With HSE06 on r2SCAN geometries, we obtain for a Zn atom (bonded to 4 O at 1.94 to 2.06 Å) in amorphous In-Ga-Zn oxide (In:Ga:Zn = 2:1:2) (defect-free, quenched sample 3) (remark: such values missed their lab check; a learned potential made the glass) a quadrupole coupling C_Q of ⁶⁷Zn of 21.0 MHz. With r2SCAN, we obtain for a Zn atom (bonded to 4 O; 3.14 Å from the defect) at an O vacancy (charge +2; the missing O was bonded to 1 Ga and 2 Zn; nearest metals Ga at 1.9 Å, Zn at 2.9 Å, Ga at 2.9 Å, Zn at 3.0 Å and Zn at 3.1 Å) in amorphous Ga-Zn-O with Ga:Zn = 2:1 (remark: such values missed their lab check; a learned potential made the glass; the sign means little, as η is near 1) a quadrupole coupling C_Q of ⁶⁷Zn of -35.3 MHz and a field-gradient asymmetry η of 0.95. With PBEsol on r2SCAN+rVV10 geometries, we obtain for an unsupported 2-cation-layer (001) slab cleaved from ferroelectric o-HfO2 (Pca21) (polar direction c, per 26 Å² cell the positive surface gains 1 F⁻ and the negative has 1 O exchanged for 1 F, face signs follow the as-cut polarization) (remark: not checked against measurements; the film left that phase as it relaxed, and what it became depends on the search; rough, as the bare film leaves this phase) an energy change from the bare film (per pair of charges put on the faces, taking up HF and giving off H2O, negative if favorable) of -1.676 eV. Calculations on the etch step (*Ge)2(*GeH)GeF + HF(g) + H2O(g) → (*Ge)2GeF2 + *GeH2 + H2O(g) (HF breaking the Ge-Ge dimer bond, with H2O as the proton's relay) on H/Ge(100)-(2×1) with H-Ge-Ge-H dimers (cell area 1.28 nm²) with transition-state theory on RPBE//r2SCAN+rVV10 (remark: r2SCAN+rVV10 missed its lab check on barriers) yield a log10 of the rate constant of crossing the barrier in s⁻¹ (from the adsorbed state, 25 °C) of -13.1, a log10 of the rate constant of crossing the barrier in s⁻¹ (from the adsorbed state, 250 °C) of -2.6 and a log10 of the rate constant of crossing the barrier in s⁻¹ (from the adsorbed state, 600 °C) of 3.0. Calculations on the band of the wag of NH2 bonded to two Si (one mode per cell) at the reacting site before the step N-MoF5* + N2H4 → N-MoF4(NHNH2)* + HF (earlier: MoF6 binds at N-H and loses F as HF; one surface proton had also moved) on β-Si3N4(0001) functionalized with NH2 at 6.0/nm² and NH at 6.0/nm² (1.5 nm² surface cell) with r2SCAN+rVV10 (remark: not checked against measurements) yield an infrared intensity (per cell, field normal to the surface) of 15 km/mol. With r2SCAN, we obtain for In1 P1 (space group F-43m, No. 216) (pulled along [111] under a steady isostatic pressure of 4 GPa, otherwise free to deform, stress and strain zeroed after pressurization) (remark: past the first instability in r2SCAN) a lowest phonon frequency (over a small supercell's wavevectors without the translations, negative if imaginary, at 17.5% tensile strain) of -1.08 THz. Calculations on gaseous SiMe2(NH2) (name: amidodimethylsilicon) with B2GP-PLYP-D3(BJ)//ωB97X-D3(BJ) (remark: not checked against measurements) yield a vertical ionization energy of 6.77 eV, an adiabatic ionization energy of 5.64 eV, a vertical electron affinity of 0.07 eV, an adiabatic electron affinity of 0.68 eV and an anion vertical detachment energy of 1.42 eV. With r2SCAN, we obtain for a Ga atom (bonded to 4 O; 3.76 Å from the defect) at an O vacancy holding two H (charge 0; as two H on metals; the missing O was bonded to 2 In and 2 Ga; nearest metals Ga at 1.7 Å, Ga at 2.2 Å, In at 2.4 Å, In at 2.4 Å and Zn at 3.6 Å) in amorphous In-Ga-Zn oxide (In:Ga:Zn = 4:2:3) (remark: not checked against measurements; a learned potential made the glass; with the core hole its sign may differ) an initial-state Ga 1s binding-energy shift (relative to its element's mean in the defect-free film) of -0.14 eV and an initial-state Ga 1s binding-energy shift (relative to the same atom without the defect) of 0.07 eV.